First-principles data

compound & symmetry & system & method & remark & result \\
\hline
amorphous multicomponent oxide with In, Ga and Zn cations in a mole ratio of 5:1:3 & - & O atom (neighbours Zn at 2.01 Å (which has 4 O), In at 2.17 Å (6 O), Zn at 2.34 Å (5 O), In at 2.43 Å (6 O), In at 2.48 Å (6 O)), quenched configuration 2, free of defects, after an energy-lowering rearrangement, broadening width 1 eV, measured ZnO peak used as the energy calibration standard & r2SCAN with a full core hole & not checked against measurements; a learned potential made the glass & peak cross-section of the O K-edge absorption (1st of 3 peaks) 1.01 Mb; peak cross-section of the O K-edge absorption (2nd of 3 peaks) 0.99 Mb; peak cross-section of the O K-edge absorption (3rd of 3 peaks) 0.36 Mb \\
diamond cubic Si & Fd-3m & interstitial B, charge 0, spin 1/2, about Cs symmetry, nucleus: Si with 4 Si at 2.32 to 2.38 Å, 4.58 Å from the atom with the most spin & r2SCAN on HSE06 geometries & this charge is never the stable one & net spin on the atom (in its Voronoi cell) 0.031 electrons \\
bare TiN(100) & - & reaction [C2H5O]* + Hf(NMe2)4 → NMe2* + [C2H5O]Hf(NMe2)3 (Hf(NMe2)4 = tetrakis(dimethylamido)hafnium) at a full inhibitor layer of ethanol (bound by EtOH → C2H5O* + ½ H2; 6.7 per nm²), less one molecule per cell,, 1.78 nm² cell & optB88-vdW//r2SCAN+rVV10 & not checked against measurements; other bonds change too & reaction energy (from the separated reactants to the adsorbed products) -0.39 eV; reaction energy (from the separated reactants to the separated products) 0.30 eV \\
β-Si3N4(0001) with 6.0 OH and 6.0 NH per nm² & - & etch step (*N)2(*NH)SiF + HF(g) → (*N)(*NH)SiF2 + *NH (HF breaking the Si-N back bond (to *N)), 1.50 nm² cell & transition-state theory on HSE06-D3(BJ)//r2SCAN+rVV10 with a CCSD(T) cluster correction & r2SCAN+rVV10 missed its lab check on barriers; the saddle may be that of another motion; the surface is metastable, as it has a lower form & log10 of the rate of crossing the barrier in s⁻¹ (from the gas at 1 Torr, per free site, 25 °C) -14.7; log10 of the rate of crossing the barrier in s⁻¹ (from the gas at 1 Torr, per free site, 250 °C) -7.6; log10 of the rate of crossing the barrier in s⁻¹ (from the gas at 1 Torr, per free site, 600 °C) -3.8; log10 of the rate constant of crossing the barrier in s⁻¹ (from the adsorbed state, 25 °C) -11.6; log10 of the rate constant of crossing the barrier in s⁻¹ (from the adsorbed state, 250 °C) -1.7; log10 of the rate constant of crossing the barrier in s⁻¹ (from the adsorbed state, 600 °C) 3.6 \\
clean W(110) & - & reaction Hf(NMe2)4 → C8H23HfN4* + H* (by C-H scission; Hf(NMe2)4 = tetrakis(dimethylamido)hafnium) at a full inhibitor layer of pyrrole (bound by pyrrole → C4H4N* + ½ H2; 4.7 per nm²), less one molecule per cell,, lateral cell area 1.48 nm², under 10 Pa of gas & transition-state theory on optB88-vdW//r2SCAN+rVV10 & not checked against measurements; with estimated vibrations & log10 of the rate constant of the reaction from the adsorbed state in s⁻¹ (250 °C) 2.0 \\
bare Mo(110) & - & reaction triazole → C2H3N3* (with its ring open; triazole = 1,2,4-triazole), 1.12 nm² cell, gas at 10 Pa & transition-state theory on rev-vdW-DF2//r2SCAN+rVV10 & this method missed its lab check on sticking probabilities & log10 of the net rate per site in s⁻¹, ignoring competing reactions (150 °C) 4.5; log10 of the net rate per site in s⁻¹, ignoring competing reactions (250 °C) 4.4; log10 of the net rate per site in s⁻¹, ignoring competing reactions (350 °C) 4.4; log10 of the net rate per site in s⁻¹, ignoring competing reactions (450 °C) 4.4 \\
gaseous Ge(OH)3 & - & name: trihydroxogermanium & B2GP-PLYP-D3(BJ)//ωB97X-D3(BJ) & not checked against measurements & vertical ionization energy 8.85 eV; adiabatic ionization energy 7.64 eV; vertical electron affinity 1.51 eV; adiabatic electron affinity 2.46 eV; anion vertical detachment energy 3.30 eV \\
C2H4 adsorbed on Sc/Si-terminated ScSi(010) (axes c < a < b) & - & - & optB88-vdW//rev-vdW-DF2 & the same calculation in rev-vdW-DF2 missed its lab check on binding energies & harmonic free energy of adsorption at 10 Pa (200 °C) 0.16 eV; harmonic free energy of adsorption at 10 Pa (300 °C) 0.40 eV; harmonic free energy of adsorption at 10 Pa (400 °C) 0.63 eV \\
the gas-phase dissociation RhI3 → RhI2 + I & - & - & ωB97M-V//ωB97X-D3(BJ) & not checked against measurements; includes a large, rough spin-orbit shift; a ground state's spin is unsure & bond dissociation energy at 0 K 1.40 eV \\
the reaction AlCpI2* → AlI2* + (Cp)* on Al-terminated Al3Ta(110) & - & - & rev-vdW-DF2 & - & Al-C distance in the transition state (breaking bond) 2.34 Å; magnitude of the transition state's imaginary frequency (rigid slab) 27 cm-1; net Bader charge on the adsorbate in the transition state -1.06 e; zero-point correction to the forward barrier -0.04 eV \\
gaseous Ga(Me-amd) & - & name: (N,N'-dimethylacetamidinato)gallium & B2GP-PLYP-D3(BJ)//ωB97X-D3(BJ) & not checked against measurements & vertical ionization energy 7.55 eV; adiabatic ionization energy 7.23 eV \\
gas-phase dissociative ionization e⁻ + Mo(EtCp)2H2 → Mo(EtCp)2H⁺ + H + 2 e⁻ & - & - & ωB97M-V//ωB97X-D3(BJ) & not checked against measurements; a ground state's spin is unsure & thermochemical threshold energy at 0 K 8.58 eV \\
InGaZnO4 & P2/m & Zn on Ga's site next to Zn on Ga's site, with its cations ordered, in its lowest form at each charge & HSEsol & not checked against measurements & relaxation volume (charge -1, Fermi level at the valence band top) 4.6 Å³; relaxation volume (charge -1, Fermi level at the conduction band bottom) 0.9 Å³ \\
the reaction Al(iPr-amd)(CH3)2* → Al(CH3)2* + iPr-amd* on Al/Ni-terminated NiAl(110) & - & iPr-amd: N,N'-diisopropylacetamidinate & harmonic transition-state theory on rev-vdW-DF2 & this method missed its lab check on barriers & log10 of the forward rate constant in s⁻¹ (200 °C) 9.4; log10 of the forward rate constant in s⁻¹ (300 °C) 9.6; log10 of the forward rate constant in s⁻¹ (400 °C) 9.7; log10 of the backward rate constant in s⁻¹ (300 °C, per site at unit coverages) 7.6; log10 of the reaction probability per collision from the gas (300 °C) -2.0 \\
amorphous HfO2 with a surface OH concentration of 6.7 × 10¹⁴ cm⁻² & - & etch step *Hf + *OH + HCl(g) + H2O(g) → *Hf-Cl + H2O(g) + H2O(g) (HCl turning OH into H2O, with H2O as the proton's relay), 1.19 nm² supercell & r2SCAN+rVV10 & one patch of a glass that a learned potential made & zero-point correction to the co-adsorption energy of both molecules before reaction 0.17 eV; zero-point correction to the reaction energy (from the separated reactants to the separated products) 0.05 eV \\
clean Cu(111) & - & reaction MoCl5 → MoCl4* + Cl* at a full inhibitor layer of butanethiol (bound by BuSH → C4H9S* + ½ H2; 6.1 per nm²), less one molecule per cell,, surface cell area 1.48 nm² & r2SCAN+rVV10 & not checked against measurements; includes a rearrangement of the surface; the inhibitors move aside, over an unknown barrier; the top may be a constrained point on the way into the layer & transition-state energy (relative to the separated reactants) -1.33 eV; shift of the transition-state energy by the inhibitor (inhibited less uninhibited surface, each at its best site) 2.25 eV \\
HCl adsorbed at 1.1 nm⁻² on hydroxylated bixbyite In2O3(111) bearing 3.4 bridge-bonded OH per nm² & - & removal of one surface atom as H2O(g), 1.78 nm² supercell & rev-vdW-DF2//r2SCAN+rVV10 & not checked against measurements; a rebuilt layer, which a real surface needn't reach; an upper bound & removal energy (at the easiest site found, with any ligands taken from the surface) 1.09 eV \\
loss of one H atom from adsorbed Ir(CH2CHCH2)3 to the Al/Ir-terminated IrAl(110) surface, leaving Ir(CH2CHCH2)2(CH2CHCH)* and H* & - & - & rev-vdW-DF2 & this method missed its lab check; the barrier may be too low, as DFT didn't follow the whole path & activation barrier from the adsorbed reactant 0.29 eV; energy of the transition state relative to the gas-phase reactant -0.44 eV \\
WCl5 adsorbate on a clean CoSi2(111) substrate ending in a Si/Co/Si trilayer & - & non-dissociative adsorption, θ = 0.91 nm⁻² & rev-vdW-DF2 & at best metastable, as a reacted form is lower in r2SCAN+rVV10 & shortest bond from adsorbate W to surface Co 2.45 Å \\
the bcc Mo(110) / CsCl-type OsAl(110) junction & - & listed from the bottom up, matched at 4:2 surface cells, strained by up to 2.6%, close-packed rows parallel & LAK + Landauer transport & the same calculation in r2SCAN missed its lab check on sharp joins of pure metals; an idealized interface & specific resistance 3.10 fΩ m²; mean electron reflection probability (incident from the lower Mo) 78.5 %; mean electron reflection probability (incident from the upper OsAl) 79.9 %; Landauer conductance per area 0.2555 ×10¹⁵ S/m² \\
amorphous multicomponent oxide with In, Ga and Zn cations in a mole ratio of 5:1:6 & - & Ga atom (bonded to 5 O; 3.81 Å from the defect) at interstitial H (charge -1; as a hydroxyl; nearest metals Zn at 2.4 Å, Zn at 2.5 Å, In at 2.7 Å, Zn at 2.9 Å and Zn at 3.3 Å) & DFT (r2SCAN) & such values missed their lab check; a learned potential made the glass; it may ionize in a larger cell; metals trap two of the electrons, and in HSE06 such forms are almost never as stable as charge +1 & quadrupole coupling C_Q of ⁷¹Ga -21.4 MHz; field-gradient asymmetry η 0.75 \\
initially unpassivated nickel (111) surface with hydrogen adsorbed to an areal density of 6.4 atoms/nm² & - & reaction H(g) → H(surface), 0.62 nm² supercell & rev-vdW-DF2//r2SCAN+rVV10 & r2SCAN+rVV10 missed its lab check; its electronic state is in doubt & mean reaction energy (from zero up to this coverage) -2.97 eV \\
dissociative ionization of gaseous NbOF3 into NbOF2 + F⁺ + 2 e⁻ by electron impact & - & - & ωB97M-V//ωB97X-D3(BJ) & not checked against measurements & thermochemical threshold energy at 0 K 23.61 eV \\
the gas-phase dissociation InH2(NEt2)⁻ → InH2 + NEt2⁻ & - & - & ωB97M-V//ωB97X-D3(BJ) & not checked against measurements & dissociation energy at 0 K 2.44 eV \\